DFT (PBEsol) run on InAl2P3 [P3m1, #156], under 3 GPa pressure finished: mean atomic volume = 21.3 Å^3/atom
HSE06 hybrid DFT run on ordered In0.5Al0.5P0.5As0.5 [Pmm2, #25] finished: mean atomic volume = 24.2 Å^3/atom
DFT (PBEsol) run on Fr2Ga2Sb2O [C2/m, #12] finished: mean atomic volume = 30.6 Å^3/atom
PET-MAD-S 1.6 (machine-learned potential) run on ordered ZnSnAs1.5Sb0.5 [C2, #5], (001) plane strained biaxially by -2.4% finished: mean atomic volume = 26.0 Å^3/atom